DFT results

According to r²SCAN, a pair made of substitutional Be on the Ga site and substitutional Te on the As site (BeGa–TeAs) in ZB GaAs (q = 0) (remark: such values missed their lab check; one k-point can split like atoms by about 0.3 eV) has an initial-state As 3d binding-energy shift from the perfect crystal (mean over 3 atoms 2.9 Å from the defect's centre) of -0.26 eV and an initial-state As 3d binding-energy shift from the perfect crystal (mean over 2 atoms 5.2 Å from the defect's centre) of 0.10 eV.